First-principles data

When cubic ordered Sn0.125Si0.375Ge0.5 (P-43m) is calculated with GFN1-xTB (tight binding), the bulk modulus K is 75 GPa. When orthorhombic TiNbGe2 (Amm2) is calculated with PBEsol (remark: doubtful), the lattice constant c is 5.034 Å.